InGaZnO4 (amorphous, quench rate = 3 K/ps), O atom (bonded to 2 In, 1 Ga and 1 Zn; 3.08 Å from the defect) at an O vacancy holding one H (charge +1; as H on metal; the missing O was bonded to 1 In, 1 Ga and 1 Zn; nearest metals In at 1.7 Å, Ga at 2.1 Å, Zn at 2.2 Å, Zn at 2.8 Å and Ga at 3.0 Å)
functional: r²SCAN
remark: such values missed their lab check; a learned potential made the glass
C_Q (e²qQ/h) of ¹⁷O: -1.91 MHz
EFG asymmetry parameter η: 0.79